First-principles data

When Si on the Al site adjacent to Hf on the Al site in wurtzite aluminum nitride (charge +1, spin 1/2, about C1 symmetry, nucleus: N with 1 Si at 1.73 Å, 2 Al at 1.92 to 1.94 Å and 1 Hf at 2.13 Å, 2.13 Å from the atom with the most spin) is calculated with HSE06 hybrid DFT (remark: sensitive to the k-mesh), the smallest-magnitude principal value of the ¹⁴N hyperfine tensor is 8.71 MHz, the ¹⁴N A-tensor eigenvalue of intermediate magnitude is 8.92 MHz, the largest-magnitude principal component of the nitrogen-14 hyperfine interaction is 12.9 MHz and the core polarisation term of the ¹⁴N isotropic HFCC is -0.42 MHz.
When Mg on B's site next to N on B's site in h-BN (P63/mmc) (at the measured lattice, charge 0, spin 1/2, about C1 symmetry, nucleus: N with 3 N at 1.31 to 1.41 Å, part of the defect and with the most spin) is calculated with HSE06 hybrid DFT, the smallest-magnitude principal value of the ¹⁴N hyperfine tensor is 15.8 MHz, the ¹⁴N A-tensor eigenvalue of intermediate magnitude is 16.1 MHz, the largest-magnitude principal component of the nitrogen-14 hyperfine interaction is 105 MHz and the core polarisation term of the ¹⁴N isotropic HFCC is -30.3 MHz.
We ran HSE06 hybrid DFT on Ir at an interstitial site in alpha-gallium(III) nitride (charge +2, spin 1/2, about Cs symmetry, nucleus: N with 1 Ir at 1.74 Å and 2 Ga at 1.90 to 2.12 Å, 1.74 Å from the atom with the most spin) (remark: this charge is never the stable one) and found that its smallest-magnitude principal value of the ¹⁴N hyperfine tensor is -5.49 MHz, its ¹⁴N A-tensor eigenvalue of intermediate magnitude is -5.71 MHz, its largest-magnitude principal component of the nitrogen-14 hyperfine interaction is 44.5 MHz and its core polarisation term of the ¹⁴N isotropic HFCC is -17.0 MHz.